Calculated properties

Formula  Space group  System  Theory  Remark  Result
InAl2C  No. 166  -  PBEsol  -  volume per atom 15.8 Å³ per atom
Hf3V3GeSi2  No. 189  -  PBEsol  -  E_form -0.63 eV per atom
Fe4IrPdGe2  No. 115  -  HSE06  -  density of electronic states g(E) within roughly 0.2 eV on either side of the Fermi level 0.318 states/eV per atom; spin polarisation in the vicinity of the Fermi level -9.50 %; maximum site-projected spin moment 3.162 μB
Cu2CdGeS2Te2  Fmm2  -0.75% uniaxial strain along [001]  PET-MAD-S 1.6+D3(BJ) (machine-learned potential)  -  volume per atom 23.5 Å³ per atom
La2PbI2  No. 166  +1% biaxial strain in the (001) plane, other dimensions held  r2SCAN+rVV10  -  electron band mass 0.40 m_0
AgRuNi2C  No. 123  -  HSE06  -  E_form 0.29 eV per atom
Pd4B  R-3m  -  PET-OMAD-S (machine-learned potential)  -  E_form -0.15 eV per atom
Hf3S2Se2Te2  No. 156  -  TM  -  density of electronic states g(E) within roughly 0.2 eV on either side of the Fermi level 0.217 states/eV per atom
CoNiPt2  No. 187  -  EAM (force field)  without LO-TO splitting  maximum zone-center phonon frequency (no LO-TO splitting) 267 1/cm
nickel dioxide  No. 225  -  LDA  -  volume per atom 8.1 Å³ per atom
MgLa2FeO6  No. 12  -  r2SCAN  -  volume per atom 11.5 Å³ per atom
Pb7STe6  No. 12  +1% biaxial strain in the (001) plane  HSE06  -  calculated minimum direct band gap 1.097 eV